Computed values

## Ba2Sb2Te5 (P21/c), (101) surface plane
r²SCAN results
ionization potential: 4.5 eV

## Cs4SnTe4 (P-43m), (100) surface
r2SCAN+rVV10 results
ionization potential: 4.0 eV

## BaAl2S4 (I422), (100) surface plane
r²SCAN results
ionization potential: 6.4 eV

## KTlBiF6 (Cmmm), (021) surface plane
r²SCAN results
ionization potential: 6.8 eV

## Al2Ge2O7 (P-1), (010) surface plane
r²SCAN results
ionization potential: 7.7 eV

## MgTe (P63/mmc), (0001) surface plane
r2SCAN+rVV10 results
ionization potential: 5.2 eV

## Cu2GaBS4 (I-42m), (102) surface plane
r2SCAN+rVV10 results
ionization potential: 5.5 eV

## B2S3 (Cc), (010) surface plane
r²SCAN results
ionization potential: 6.8 eV

## BaMgO2 (P3121), (10-10) surface plane
r²SCAN results
ionization potential: 3.3 eV

## CaLaCuFeO5 (P4mm), (110) surface plane
r2SCAN+U results
ionization potential: 5.8 eV

## BaCuScS3 (Cmcm), (130) surface plane
r²SCAN results
ionization potential: 4.0 eV

## LiBC7 (Pnma), (001) surface plane
r²SCAN results
ionization potential: 2.4 eV

## SrAg2Se2 (I41/amd), (100) surface
r²SCAN results
ionization potential: 5.0 eV

## Be4Ga2Ge3SiN10 (C2), (10-1) surface
r²SCAN results
ionization potential: 6.0 eV

## SrO2 (P63/mmc), (10-11) surface plane
r²SCAN results
ionization potential: 3.5 eV

## BaTiS3 (P63cm), (11-20) surface
r²SCAN results
ionization potential: 4.5 eV

## forsterite (Mg2SiO4), (100) surface plane
r²SCAN results
ionization potential: 5.8 eV

## Rb3LaF6 (P21/c), (101) surface
r²SCAN results
ionization potential: 6.7 eV

## Rb3AuO (Pnma), (101) surface plane
r²SCAN results
ionization potential: 2.1 eV

## LaCdBiO (P4/nmm), (102) surface plane
r²SCAN results
ionization potential: 3.1 eV

## CuNi2O3 (C2/m), (10-1) surface plane
r2SCAN+U results
ionization potential: 5.1 eV

## Na3FeAs2 (Ibam), (010) surface
r²SCAN results
ionization potential: 2.5 eV

## wurtzite BeO (P63mc), (10-10) surface
r2SCAN+rVV10 results
ionization potential: 7.4 eV

## GaAlN2 (Pmc21), (010) surface plane
r²SCAN results
ionization potential: 6.0 eV